crystal	system	functional	remark	thermochemical threshold energy at 0 K [eV]
reaction W(CO)₅(NH₃)(g) + e⁻ → W(CO)₄(NH₃)⁻(g) + CO(g)	-	B2GP-PLYP-D3(BJ)//ωB97X-D3(BJ)	not checked against measurements	0.65
the gas-phase dissociative ionization e⁻ + GeCl2(OMe) → GeCl2⁺ + OCH3 + 2 e⁻	-	CCSD(T)//ωB97X-D3(BJ)	not checked against measurements	11.91
gas-phase dissociative ionization e⁻ + Ir(Me-amd)(C2H4)2 → Ir(C2H4)2 + Me-amd⁺ (rearranged) + 2 e⁻	Me-amd: N,N'-dimethylacetamidinato	ωB97M-V//ωB97X-D3(BJ)	not checked against measurements	11.59
the gas-phase dissociative electron attachment e⁻ + AsCl2(NEt2) → AsCl(NEt2) + Cl⁻	-	r2SCAN-D4//ωB97X-D3(BJ)	not checked against measurements	-0.27
gas-phase dissociative ionization e⁻ + CoCp(C2H4) → Co(C2H4)⁺ + Cp + 2 e⁻	-	B2GP-PLYP-D3(BJ)//ωB97X-D3(BJ)	not checked against measurements; spin-contaminated	9.61
gas-phase ion-pair formation e⁻ + Ti(OiPr) → Ti⁺ + OiPr⁻ + e⁻	-	ωB97M-V//ωB97X-D3(BJ)	not checked against measurements; unsure, as CCSD(T) disagrees; a ground state's spin is unsure	8.75
gas-phase dissociative ionization e⁻ + nPrCOOH → CH2C(O)OH⁺ (rearranged) + C2H5 + 2 e⁻	parent molecule: butyric acid	B2GP-PLYP-D3(BJ)//ωB97X-D3(BJ)	this method's mean absolute error is over its lab check's limit	11.69
gas-phase dissociative electron attachment e⁻ + Mo(NtBu)Br → MoBr⁻ + NtBu	-	ωB97M-V//ωB97X-D3(BJ)	not checked against measurements	3.20
gas-phase electron-impact dissociative ionization MoO(NH₂) + e⁻ → NH₂⁺ + MoO + 2e⁻	-	ωB97M-V//ωB97X-D3(BJ)	not checked against measurements	15.12
gas-phase dissociative ionization e⁻ + SnCl3(OMe) → SnCl3⁺ + OCH3 + 2 e⁻	-	r2SCAN-D4//ωB97X-D3(BJ)	not checked against measurements	11.56
gas-phase electron-impact dissociative ionization CrBr₂ + e⁻ → Br⁺ + CrBr + 2e⁻	-	B2GP-PLYP-D3(BJ)//ωB97X-D3(BJ)	not checked against measurements	14.78
gas-phase ion-pair formation e⁻ + Mo(PhEt)(CO)3 → Mo(PhEt)(CO)2⁻ + CO⁺ + e⁻	PhEt: ethylbenzene	PBE0-D3(BJ)//ωB97X-D3(BJ)	not checked against measurements	15.15